{"compound": "SiO2", "space_group": "P1", "system": "Se substituting for O (site 8 of 8), 1 in 40", "method": "LDA", "remark": "doubtful: it includes the strain energy of another functional's geometry", "energy of substitution [eV]": 4.74}
{"compound": "Al3In3P5As", "space_group": "P1", "system": "lead substituting for indium (site 2 of 3), sublattice concentration 1/6", "method": "PET-OMat-S (machine-learned potential)", "energy of substitution [eV]": 1.26}
{"compound": "platinum bismuth selenide Pt3Bi2Se2", "space_group": "I2_13", "system": "tin substituting for platinum, sublattice concentration 1/12", "method": "AM05", "remark": "doubtful: it includes the strain energy of another functional's geometry", "energy of substitution [eV]": 1.18}
{"compound": "La2PdCu3Sn4 intermetallic", "space_group": "C222", "system": "germanium substituting for tin (site 2 of 3), sublattice concentration 1/12", "method": "r2SCAN+SOC", "energy of substitution [eV]": 0.04}
{"compound": "FeAgS2O8", "space_group": "C2/m", "system": "manganese substituting for iron, sublattice concentration 1/4", "method": "HSE", "remark": "not the ground state; doubtful: it includes the strain energy of another functional's geometry", "energy of substitution [eV]": -0.06}
{"compound": "cesium beryllium copper sulfide CsBeCuS2", "space_group": "Cmme", "system": "gallium substituting for beryllium, sublattice concentration 1/8", "method": "r2SCAN+D3(BJ)", "remark": "doubtful: it includes the strain energy of another functional's geometry", "energy of substitution [eV]": 2.23}
{"compound": "Mg6InSn intermetallic", "space_group": "P4/mmm", "system": "lead substituting for indium, sublattice concentration 1/8", "method": "r²SCAN", "energy of substitution [eV]": 0.16}
{"compound": "Au3Cu intermetallic", "space_group": "Pm-3m", "system": "rhenium substituting for copper, sublattice concentration 1/8", "method": "HSE", "remark": "doubtful: it includes the strain energy of another functional's geometry", "energy of substitution [eV]": 3.79}
{"compound": "Ni5Si", "space_group": "P-62m", "system": "Ag substituting for Ni (next to 9 Ni and 3 Si), 1 in 30", "method": "GGA-PBEsol", "energy of substitution [eV]": 1.51}
{"compound": "ordered Ga0.125Al0.875P0.375As0.625", "space_group": "Pm", "system": "germanium substituting for aluminum (site 6 of 7), sublattice concentration 1/14", "method": "PET-MAD-S 1.6 (machine-learned potential)", "energy of substitution [eV]": 1.39}
{"compound": "A15 Mo3Pt", "space_group": "Pm-3n", "system": "Bi substituting for Pt, 1 in 8", "method": "mBEEF", "remark": "doubtful: it includes the strain energy of another functional's geometry", "energy of substitution [eV]": 2.18}
{"compound": "ordered Hf0.5Zr0.5As0.5P0.5", "space_group": "P-6m2", "system": "chlorine substituting for phosphorus, sublattice concentration 1/8", "method": "r2SCAN+SOC", "remark": "doubtful: it includes the strain energy of another functional's geometry", "energy of substitution [eV]": 2.11}
{"compound": "titanium platinum selenide TiPt4Se10", "space_group": "P-3m1", "system": "aluminum substituting for platinum (site 1 of 2), sublattice concentration 1/12", "method": "r2SCAN+D3(BJ)-ATM", "remark": "doubtful: it includes the strain energy of another functional's geometry", "energy of substitution [eV]": -1.15}
{"compound": "osmium silicide OsSi2", "space_group": "Cmce", "system": "rhodium substituting for osmium (site 2 of 2), sublattice concentration 1/8", "method": "GGA-PBEsol", "energy of substitution [eV]": 0.42}
{"compound": "tantalum niobium carbide Ta4NbC4", "space_group": "I4/m", "system": "nitrogen substituting for carbon, sublattice concentration 1/16", "method": "GGA-PBEsol", "energy of substitution [eV]": -0.97}
{"compound": "hafnium vanadium aluminum carbide HfV3Al2C2", "space_group": "P3m1", "system": "molybdenum substituting for vanadium (site 3 of 3), sublattice concentration 1/12", "method": "SOGGA11", "energy of substitution [eV]": 0.41}
{"compound": "Sr3NBi", "space_group": "Pm-3m", "system": "Si substituting for N, 1 in 7", "method": "PBEsol+D3", "remark": "doubtful: it includes the strain energy of another functional's geometry", "energy of substitution [eV]": 4.24}
{"compound": "manganese cobalt germanide MnCo2Ge", "space_group": "Fm-3m", "system": "lutetium substituting for manganese, sublattice concentration 1/8", "method": "GGA-PBEsol", "energy of substitution [eV]": 0.12}
{"compound": "Mg6IrBi2 intermetallic", "space_group": "P31m", "system": "silver substituting for iridium, sublattice concentration 1/6", "method": "vdW-DF-C09", "remark": "doubtful: it includes the strain energy of another functional's geometry", "energy of substitution [eV]": 0.40}
{"compound": "gold copper germanide Au4Cu4Ge", "space_group": "I4/mmm", "system": "gallium substituting for gold, sublattice concentration 1/12", "method": "GGA-PBEsol", "remark": "doubtful", "energy of substitution [eV]": -0.40}
{"compound": "niobium sulfide Nb3S4", "space_group": "P6_3/m", "system": "palladium substituting for niobium, sublattice concentration 1/12", "method": "GGA-PBEsol", "energy of substitution [eV]": 2.49}
{"compound": "Ga5AlN3As3", "space_group": "P3m1", "system": "Si substituting for Ga (site 5 of 5), 1 in 15", "method": "r²SCAN", "energy of substitution [eV]": 0.12}
{"compound": "AgCu3Al12", "space_group": "Fmmm", "system": "Pd substituting for Cu (next to 4 Ag and 8 Al), 1 in 6", "method": "TM", "remark": "doubtful: it includes the strain energy of another functional's geometry", "energy of substitution [eV]": -1.28}
{"compound": "Ca2PtPd3Ga4", "space_group": "C222", "system": "Si substituting for Ga (site 2 of 3), 1 in 12", "method": "GAM", "remark": "doubtful: it includes the strain energy of another functional's geometry", "energy of substitution [eV]": 0.18}